Task: estimate the r2SCAN result for a Se-on-P substitution (Se_P) in CdPd5P (space group P4/mmm) (1 out of 4).
Answer: electronic density of states near the Fermi level (within about 0.4 eV) 0.327 states/eV per atom